Simulation summary

## cubic indium sesquioxide, vacancy on the O sublattice next to C on the O site (VO–CO), charge +1, spin 1/2, about C1 symmetry, nucleus: In with 5 O at 2.18 to 2.26 Å and 1 C at 2.21 Å, 2.21 Å from the atom with the most spin
PBEsol on HSE06 geometries results
remark: this charge is never the stable one
C_Q(¹¹⁵In): -190 MHz
integrated spin magnetization in the atom's Voronoi volume: 0.008 electrons

## IGZO in P2/m, monoclinic, H interstitial defect next to a vacancy on the In sublattice (H_i–V_In), Ga and Zn ordered in rows, charge -1, spin 1/2, on the In site with 6 O at a mean 2.19 Å, about Cs symmetry, nucleus: In with 6 O at 2.12 to 2.27 Å, 3.99 Å from the atom with the most spin, mean of 2 alike
PBEsol on HSE06 geometries results
C_Q(¹¹⁵In): -127 MHz
integrated spin magnetization in the atom's Voronoi volume: 0.000 electrons